Computed values

Tl2HSBr (P21/m), (100) surface, 12.0 Å film by HSE06 => theoretical VBM–CBM gap 2.93 eV
CaPt6B2 (P-31m), neutral Ca interstitial, 27-atom cell, from the pure elements by rMS-RPBEl (remark: doubtful: it includes the strain energy of another functional's geometry) => E_f -2.52 eV
Pt4S3Se5, N_Se (site 4 of 5) in a sheet, 10% N by GAM => theoretical maximum gap around the Fermi energy 0.784 eV, theoretical energy of the lowest unoccupied state relative to the highest occupied state 0.000 eV
(110) In2SnSe surface (I-42d), 6.7 Å film by PBEsol => work function 4.45 eV
(11-20) CsZnInCl6 surface (P312), 9.7 Å film by HSE06 => electron affinity 3.34 eV
TaWReS6, sheet by TM => electron affinity 4.46 eV
(100) Cd3Zn2S3Se2 surface (Imm2), 8.1 Å film by LDA (remark: doubtful: it includes the strain energy of another functional's geometry) => specific surface energy 0.48 J/m^2
Zr2Ti2CrN5 (R3m), neutral V_Ti (site 1 of 2), 40-atom cell by HSE06 => net spin magnetisation per cell 10.7 Bohr magnetons, highest spin moment of any atom 2.591 Bohr magnetons
MgZn3S2Te2 (P3m1), Al_Mg (next to 3 S and 1 Te), 1 in 6 by r2SCAN => a 4.129 Å, c 26.94 Å, relative variation of the volume per atom -0.039 %
Ca3PdAl3Ge2 (P31m) by PBEsol => DOS near E_F (about ±0.4 eV) 0.381 states/eV per atom
Fe2Co3Si3 (Amm2) by PBEsol => average distance between Co and its 8 nearest neighbours 2.407 Å
ZrAuZn2 (F-43m) by r2SCAN => volume per atom 16.9 A^3/atom